Simulation summary

GFN1-xTB (tight binding) gives AlB7N8 [Fmm2] (remark: doubtful: it relaxed to a cell whose proportions differ from the given one's by over 8%) a calculated minimum direct energy gap of 2.405 eV.
GGA-PBEsol predicts that rock-salt KI ([110] axis strained uniaxially by -0.5%) has a D$_{calc}$ of 3.199 g/cm³, a mean nearest-neighbour distance of 3.504 Å, a shortest K nearest-neighbour distance of 3.504 Å, a maximum first-shell bond length around potassium of 3.508 Å and an average transverse strain of 0.172 %. In experiments on unstrained KI (B1, Fm-3m), the density is 3.13 g/cm³.
HSEsol predicts that AgLi$_2$CuS$_2$ [#187] has a calculated band gap of 1.3 eV.
HSE06@PBE gives Zn6S5Se [P3m1] a calculated band gap of 2.8 eV.
r²SCAN predicts that AlB2-type NbB$_2$ [#191] has a lowest q = 0 optical phonon frequency ν$_{opt}$ (minus sign if imaginary) of 415.7 cm-1.
GFN1-xTB (tight binding) predicts that 15R-SiC ((0001) plane strained biaxially by +2.4%) has a m$_e$* of 0.57 m0. Experimentally, unstrained SiC (15R, R3m) has an electron mass of 1 m_e.
WC predicts that alpha-CsPbI$_3$ [#221] has a hole conductivity effective mass (directional harmonic mean) of 0.136 m0.
GGA-PBEsol predicts that Ca$_2$SrP$_2$O$_8$ [#166] (+3.6% [0001] uniaxial strain, lateral dimensions fixed) has an E$_{strained}$ − E$_{unstrained}$ of 8.958 meV per atom and a longitudinal stress in uniaxial tension (+) or compression (−) of 6.465 GPa.
r²SCAN predicts that TiNbN2 [Pmm2] has an atomic volume of 10 A^3/atom.
LDA gives Ta$_3$N$_5$ [#44] ((001) plane strained biaxially by +1.5%) a m$_e$* of 0.41 m0.
optB88-vdW gives Sn$_6$C$_5$Ge [#156] a ΔE$_f$ of 0.9 eV per atom.
SevenNet-l3i5 (machine-learned potential) gives SnGeSi$_2$O$_8$ [#5] ([100] axis strained uniaxially by +1%) an atomic volume of 16 A^3/atom.
GGA-PBEsol predicts that antiperovskite Ti$_3$AlN ([110] axis strained uniaxially by +3%) has an atomic volume of 14 A^3/atom.
RPBE predicts that rhombohedral BiFeO$_3$ [#161] ((0001) plane strained biaxially by -1.5%) (remark: not the ground state) has an electronic DOS in a window of about ±0.2 eV centered on the Fermi energy of 0.587 states/eV per atom, a near-E$_F$ spin polarization of -53.43 % and a maximum atom-resolved spin moment of 3.238 μB. When unstrained BiFeO3 (perovskite, R3c) is measured, the ordered moment is 3.7 μB (for Fe, neutron diffraction).
r2SCAN+rVV10 predicts that Li$_2$MnF$_6$ [#136] has a hole conductivity effective mass (directional harmonic mean) of 5.504 m0 and a maximum atom-resolved spin moment of 2.782 μB.
GGA-PBEsol predicts that Pb$_2$ZrTiO$_6$ [#38] has an atomic volume of 13 A^3/atom.
GGA-PBEsol predicts that NiMo [P4/mmm] (on the lattice of NiFe) has a mean nearest-neighbour distance of 2.482 Å and an average distance from the Mo site to its 12 nearest neighbors of 2.487 Å.
GGA-PBE predicts that chalcopyrite CdSiAs$_2$ has a hole conductivity effective mass (directional harmonic mean) of 0.078 m0.
GGA-PBEsol gives Ca$_2$ZnO$_2$Cl$_2$ [#139] (under 5 GPa) a lowest q = 0 optical phonon frequency ν$_{opt}$ (minus sign if imaginary) of 112.6 cm-1.
r²SCAN gives ordered AlSe$_{0.75}$S$_{0.25}$ [#156] ((0001) plane strained biaxially by -1.5%) (remark: doubtful) a m$_e$* of 0.87 m0.
vdW-DF-C09 gives LuLaTe$_6$ [#38] ([100] axis strained uniaxially by -2.4%) an electronic DOS in a window of about ±0.2 eV centered on the Fermi energy of 0.251 states/eV per atom.
GGA-PBEsol predicts that TiSiO4 [C2] (remark: doubtful) has a m$_e$* of 5.95 m0.
GGA-PBE predicts that ordered Sn$_{0.5}$Ge$_{0.5}$ [#119] has a length of lattice vector a of 5.523 Å, a cell parameter along the c axis of 3.125 Å, a D$_{calc}$ of 6.667 g/cm³, a mean nearest-neighbour distance of 2.870 Å and a shortest Sn nearest-neighbor distance of 2.870 Å.
revPBE predicts that ordered Ta$_{0.6}$Nb$_{0.4}$C [#166] ((0001) plane strained biaxially by +1%) has an electronic DOS in a window of about ±0.2 eV centered on the Fermi energy of 0.346 states/eV per atom.
revPBE gives wurtzite InSb (remark: doubtful) a C$_{44}$ of 15.32 GPa, a Poisson's ratio (Hill) of 0.281, a Vickers hardness predicted by an empirical model of 2.653 GPa, a polycrystalline longitudinal elastic wave velocity v$_l$ of 3.303 km/s, an aggregate shear-wave velocity V$_S$ of 1.823 km/s and a Debye temperature from elastic constants of 181.3 K. As measured, InSb (F-43m) has a Knoop hardness of 2.2 GPa, a longitudinal speed of sound of 3.7 km/s and a transverse speed of sound of 1.91 km/s (293 K). As measured, InSb (sphalerite, F-43m) has a Poisson's ratio of 0.27. As measured, InSb (zincblende, F-43m) has a Debye temperature of 203 K (300 K).
rSCAN predicts that HfGe$_2$Si$_3$N$_8$ [#5] ((001)-plane biaxial strain: -3%, cell clamped out of plane) (remark: doubtful) has a hole conductivity effective mass (directional harmonic mean) of 1.433 m0.
PET-OMAD-S (machine-learned potential) gives As [Pm-3m] an arithmetic mean of the Voigt and Reuss shear moduli of 44.51 GPa, an E$_{Hill}$ of 113.1 GPa, a C$_{11}$ of 176.9 GPa, a C$_{12}$ of 34.74 GPa, a C$_{44}$ of 32.22 GPa and a Poisson's ratio (Hill) of 0.271. Measurements on As (R-3m) find a Young's modulus of 39 GPa.
GGA-PBE predicts that In$_3$Ag$_5$O$_4$ [#12] has an atomic volume of 20 A^3/atom.
PET-OMAD-S (machine-learned potential) gives an ultrathin sheet of MoSeTe (uniaxially strained by +3% along a shortest lattice vector, transverse dimensions unchanged) an E$_{strained}$ − E$_{unstrained}$ of 8.718 meV per atom and a uniaxial stress as force per unit width (positive for tension) of 2.777 N/m.
GGA-PBE predicts that CaLaAuSi3 [Amm2] (-1.5% biaxial strain in the (001) plane) (remark: doubtful) has an electronic DOS in a window of about ±0.4 eV centered on the Fermi energy of 0.417 states/eV per atom.
r²SCAN gives PtNi$_3$GeSi$_3$ [#6] an atomic volume of 13 A^3/atom.
GGA-PBEsol predicts that Ti$_2$PdPtSi$_4$ [#6] (using the Ti$_2$PdNiSi$_4$ cell parameters) has a mean nearest-neighbour distance of 2.422 Å and an average distance from the Pt site to its 9 nearest neighbors of 2.546 Å.